DFT results

1. HgMgS2 [Pmc21]: HSE06 theoretical electronic band gap 2.22 eV